Calculated properties

Task: estimate the rev-vdW-DF2 result for Ru(CH2CHCHCH2)(CO)3* → Ru(CH2CHCHCH2)(CO)2* + CO* on NH-precovered Ru(0001) (7.5 NH/nm²) (periodic surface cell of 1.59 square nanometres) (remark: this method missed its lab check on clean surfaces' barriers; the layer has a lower arrangement that the search missed; it binds differently on the clean surface).
Answer: ΔΔE_TS (covered − clean, each vs. gas phase) 0.88 eV